Computed values

| Compound | Case | Method | Hf–O(carboxyl) distance [Å] | Hafnium–amine nitrogen bond length [Å] | Hf–N(ring) distance [Å] | Shortest distance from Hf to a coordinated hydroxide oxygen [Å] | Maximum Hf–OH bond distance [Å] | d(Hf–OH2) [Å] |
|---|---|---|---|---|---|---|---|---|
| [Hf(C6H8N3O2)(OH)3(H2O)] dissolved in water | capped octahedral, singlet, ligand bound by 1 amine N, 1 carboxyl O and 1 ring N, protonated at ring N; ligand, in any protonation state: L-histidinate | B3LYP-D4/C-PCM with no outer waters | 2.223 | 2.388 | 2.393 | 2.045 | 2.054 | 2.393 |